{"formula": "Ag6SiO4(SeO4)", "sg": "I41/amd, No. 141", "xc": "DFT (r2SCAN)", "mass density [g cm⁻³]": 6.55, "decomposition energy (negative if stable) [meV/atom]": -6, "cohesive energy [eV atom⁻¹]": 3.82}
{"formula": "CdZnSe2", "sg": "P-4m2, No. 115", "xc": "r2SCAN+rVV10", "mass density [g cm⁻³]": 5.51, "decomposition energy (negative if stable) [meV/atom]": 14, "cohesive energy [eV atom⁻¹]": 2.86}
{"formula": "SrSeO3", "sg": "Pnma", "xc": "DFT (r2SCAN)", "mass density [g cm⁻³]": 4.65, "decomposition energy (negative if stable) [meV/atom]": -129, "cohesive energy [eV atom⁻¹]": 4.62}
{"formula": "Ga2SnI8", "sg": "C2/m, No. 12", "xc": "r2SCAN+rVV10", "mass density [g cm⁻³]": 4.41, "decomposition energy (negative if stable) [meV/atom]": 17, "cohesive energy [eV atom⁻¹]": 2.45}
{"formula": "wolframite InNbO4", "xc": "r2SCAN+rVV10", "mass density [g cm⁻³]": 6.27, "decomposition energy (negative if stable) [meV/atom]": -58, "cohesive energy [eV atom⁻¹]": 6.03}
{"formula": "full-Heusler Mn2VAl", "xc": "DFT (PBEsol)", "mass density [g cm⁻³]": 6.59, "decomposition energy (negative if stable) [meV/atom]": -9, "N(E_F) [per eV per atom]": 0.72}
{"formula": "Rb2V3O8", "sg": "P4bm", "xc": "r2SCAN+U+rVV10", "mass density [g cm⁻³]": 3.48, "decomposition energy (negative if stable) [meV/atom]": -11}
{"formula": "KLiCdO2", "sg": "C2/m", "xc": "DFT (r2SCAN)", "mass density [g cm⁻³]": 4.33, "decomposition energy (negative if stable) [meV/atom]": 7, "cohesive energy [eV atom⁻¹]": 3.33}
{"formula": "Zn4TeSe3", "sg": "I-42m", "xc": "r2SCAN+rVV10", "mass density [g cm⁻³]": 5.47, "decomposition energy (negative if stable) [meV/atom]": 14, "cohesive energy [eV atom⁻¹]": 2.91}
{"formula": "CuPtAsS2", "sg": "Cmc21", "xc": "DFT (r2SCAN)", "mass density [g cm⁻³]": 7.55, "decomposition energy (negative if stable) [meV/atom]": -46, "cohesive energy [eV atom⁻¹]": 4.15, "N(E_F) [per eV per atom]": 0.04, "measured": "CuPtAsS2 (daomanite, Ama2): density 7.57 g/cm³"}
{"formula": "Sr3Fe2O4Cl2", "sg": "I4/mmm, No. 139", "xc": "DFT (r2SCAN)", "mass density [g cm⁻³]": 4.66, "decomposition energy (negative if stable) [meV/atom]": 76, "cohesive energy [eV atom⁻¹]": 5.02}
{"formula": "Ni7Cu3", "sg": "R-3m, No. 166", "xc": "DFT (PBEsol)", "mass density [g cm⁻³]": 9.39, "decomposition energy (negative if stable) [meV/atom]": 7, "N(E_F) [per eV per atom]": 1.27}